PET-MAD-S 1.6 (machine-learned potential) run on InGa3Sb4 (space group Pm), under uniaxial strain of -1.5% in the [001] direction finished: strain energy = 1.729 meV/atom, uniaxial normal stress (compression negative) = -1.162 GPa
LDA run on Ge3Si5 (space group Cm), uniaxial ε_[100] = +3%, ε⊥ = 0 finished: strain energy = 10.19 meV/atom, uniaxial normal stress (compression negative) = 5.168 GPa
Stillinger-Weber (force field) run on MoSSe, sheet, -1% biaxial strain in its plane finished: strain energy = 2.489 meV/atom, average in-plane stress σ2D (+ tensile, − compressive) = -1.360 N/m
PBEsol run on Ge4Si3 (space group R3m), (0001)-plane biaxial strain: -1.2% finished: strain energy = 4.112 meV/atom, average in-plane stress (tensile positive) = -2.456 GPa
r2SCAN+rVV10 run on In2S3 (space group R-3m), -0.75% biaxial strain in the (0001) plane finished: strain energy = 1.280 meV/atom, average in-plane stress (tensile positive) = -1.177 GPa
SevenNet-l3i5 (machine-learned potential) run on Sr2RuNbO6 (space group I4/m), (001)-plane biaxial strain: -4.5% finished: strain energy = 43.27 meV/atom, average in-plane stress (tensile positive) = -12.00 GPa
MACE-MPA-0 (machine-learned potential) run on double perovskite Cs2AgInF6 (space group Fm-3m), uniaxial ε_[001] = +3%, ε⊥ = 0 finished: strain energy = 1.984 meV/atom, uniaxial normal stress (compression negative) = 0.990 GPa
MACE-MPA-0 (machine-learned potential) run on MnFe2Si (space group R-3m), +1.5% biaxial strain in the (11-20) plane finished: strain energy = 5.816 meV/atom, average in-plane stress (tensile positive) = 5.526 GPa
rev-vdW-DF2 run on PbSnCTe (space group R3m), uniaxial ε_[11-20] = +3%, ε⊥ = 0 (remark: doubtful) finished: strain energy = 6.937 meV/atom
rVV10 run on WMoSTe3 (space group P3m1), under uniaxial strain of +2% in the [1-100] direction finished: strain energy = 3.742 meV/atom, uniaxial normal stress (compression negative) = 2.430 GPa
PET-MAD-S 1.6+D3(BJ) (machine-learned potential) run on In2Ga3YN6 (space group P3m1), (0001) in-plane biaxial strain of +1.5%, no out-of-plane cell relaxation finished: strain energy = 6.375 meV/atom, average in-plane stress (tensile positive) = 4.791 GPa
Stillinger-Weber (force field) run on zincblende zinc telluride, (001)-plane biaxial strain: +1.2% finished: strain energy = 1.776 meV/atom, average in-plane stress (tensile positive) = 0.843 GPa
PET-OMat-S (machine-learned potential) run on HfMoN2 (space group P-3m1), (0001) in-plane biaxial strain of +2%, no out-of-plane cell relaxation finished: strain energy = 13.63 meV/atom, average in-plane stress (tensile positive) = 9.415 GPa
PBEsol run on Pb2O3 (lead sesquioxide) (space group Cmcm), uniaxial ε_[100] = +2%, ε⊥ = 0 finished: strain energy = 3.425 meV/atom, uniaxial normal stress (compression negative) = 3.977 GPa
PBE run on AgF (silver(I) fluoride) (space group Pm-3m), (001)-plane biaxial strain: +1% finished: strain energy = 0.640 meV/atom, average in-plane stress (tensile positive) = 0.959 GPa
rev-vdW-DF2 run on GeBi2Sb2Te7 (space group P3m1), +3% biaxial strain in the (0001) plane finished: strain energy = 11.34 meV/atom, average in-plane stress (tensile positive) = 1.826 GPa
PBEsol run on Sr2HfTiO6 (space group I4/m), (001)-plane biaxial strain: -1.5% finished: strain energy = 5.927 meV/atom, average in-plane stress (tensile positive) = -4.844 GPa
PBE run on BaPbTi2O6 (space group Pmm2), -3% biaxial strain in the (100) plane finished: strain energy = 10.07 meV/atom, average in-plane stress (tensile positive) = -4.136 GPa
Tersoff (force field) run on Ge3Si (space group P3m1), -0.75% biaxial strain in the (0001) plane finished: strain energy = 1.510 meV/atom, average in-plane stress (tensile positive) = -1.484 GPa
LDA run on Sn2AsBr (space group Amm2), under uniaxial strain of +3% in the [100] direction finished: strain energy = 3.042 meV/atom, uniaxial normal stress (compression negative) = 1.367 GPa
PET-OMat-S (machine-learned potential) run on SrZrO3 (SZO) (space group Imma), +2.4% [010]/[001] shear strain finished: strain energy = 1.949 meV/atom, tangential stress = 1.837 GPa
PET-OMAD-S (machine-learned potential) run on CuZr (space group Cm), (010)-plane biaxial strain: -3% finished: strain energy = 12.43 meV/atom, average in-plane stress (tensile positive) = -4.098 GPa
MACE-MPA-0 (machine-learned potential) run on BaAuInAs2 (space group P3m1), uniaxial ε_[0001] = +3%, ε⊥ = 0 finished: strain energy = 3.852 meV/atom, uniaxial normal stress (compression negative) = 1.413 GPa
MACE-MPA-0 (machine-learned potential) run on KF (space group Fm-3m), +2.4% biaxial strain in the (111) plane finished: strain energy = 3.671 meV/atom, average in-plane stress (tensile positive) = 1.199 GPa
r2SCAN+D3(BJ) run on WZrS3Se (space group P3m1), (0001)-plane biaxial strain: +1.2% finished: strain energy = 4.227 meV/atom, average in-plane stress (tensile positive) = 2.718 GPa
PET-OMat-S+D3(BJ) (machine-learned potential) run on NaTaN2 (space group R-3m), (0001)-plane biaxial strain: +4.5% finished: strain energy = 67.20 meV/atom, average in-plane stress (tensile positive) = 18.71 GPa
PBEsol run on Hf3ZrSe7Te, sheet, +1.2% biaxial strain in its plane finished: strain energy = 2.343 meV/atom, average in-plane stress σ2D (+ tensile, − compressive) = 0.850 N/m
PET-OMAD-S+D3(BJ) (machine-learned potential) run on Al3PAsSb (space group P3m1), under uniaxial strain of +1% in the [11-20] direction finished: strain energy = 0.609 meV/atom, uniaxial normal stress (compression negative) = 0.822 GPa
SevenNet-0 (machine-learned potential) run on cementite (iron carbide), uniaxial ε_[001] = +2%, ε⊥ = 0 finished: strain energy = 2.652 meV/atom, uniaxial normal stress (compression negative) = 4.425 GPa
PBE run on ZnSiN2 (zinc silicon nitride) (space group R3m), (0001)-plane biaxial strain: -1.6% finished: strain energy = 7.366 meV/atom, average in-plane stress (tensile positive) = -6.503 GPa
MACE-MPA-0 (machine-learned potential) run on FeCo6Pt7 (space group P4/mmm), -0.5% biaxial strain in the (001) plane finished: strain energy = 0.671 meV/atom, average in-plane stress (tensile positive) = -1.610 GPa
MEAM (force field) run on Co2Al5 (space group P63/mmc), (0001)-plane biaxial strain: +2.4% finished: strain energy = 7.324 meV/atom, average in-plane stress (tensile positive) = 3.372 GPa